First-principles data

* monoclinic Pd₅Pt₅In₂ [C2/m]: r2SCAN N(EF) with SOC 0.82 per eV per atom
* CaHfO3 [R-3]: r2SCAN elastic stiffness C11 274 GPa, elastic stiffness C12 133 GPa, elastic stiffness C13 80.4 GPa, elastic stiffness C33 185 GPa, elastic stiffness C44 60.5 GPa, elastic stiffness C14 8.9 GPa
* Mo2Co5Rh [Amm2]: r2SCAN B0 233 GPa
* monoclinic silver dimolybdate [C2/m]: r2SCAN formation energy from the elements -1.58 eV atom⁻¹
* cubic La₃CSb [Pm-3m]: r2SCAN+rVV10 mean Bader basin volume V_Bader of La 24.7 Å3, mean Bader basin volume V_Bader of C 17.1 Å3, mean Bader basin volume V_Bader of Sb 46.7 Å3
* orthorhombic La₂IrCuSn₄ [Amm2]: r2SCAN imaginary part of the interband dielectric function at 3 eV 14, imaginary part of the interband dielectric function at 5 eV 9.0
* CsCO2F [P21/m]: r2SCAN number of 2p electrons per fluorine atom in filled states 5.5, mean energy of the filled fluorine 2p states measured from the valence band edge -3.91 eV
* triclinic C₁₄H₁₄Cl₂FeN₃O₃ [P-1]: r2SCAN+rVV10 ΔE_hull 222 meV/atom, cohesive energy of the solid 4.92 eV atom⁻¹, crystallographic density Dx 1.75 g/cc
* orthorhombic CuSeF [Pmn2₁]: r2SCAN ħω_p 3.85 eV, root mean square (RMS) electron velocity on the Fermi surface 5.25 ×10⁵ m/s, ρ0 × λ 18.6 ×10⁻¹⁶ Ω m², lowest free-carrier plasma energy 1.38 eV, maximum plasma frequency 4.72 eV, product of bulk resistivity and mean free path (ρ0λ) along the optimal axis 13.0 ×10⁻¹⁶ Ω m²
* monoclinic Na₃TiV₂O₆ [C2/m]: r2SCAN+U V quadrupolar coupling constant CQ (absolute value) 5.25 MHz, V NQR frequency ν_NQR (highest line) 1.12 MHz
* monoclinic GaAl₂Sb₃ [Cc]: GW (G₀W₀@r2SCAN) calculated band gap 1.75 eV
* ThNbC2 [Pnma]: r2SCAN mean Bader charge on thorium atoms 2.02 e, mean Bader charge on niobium atoms 1.71 e, mean Bader charge on carbon atoms -1.87 e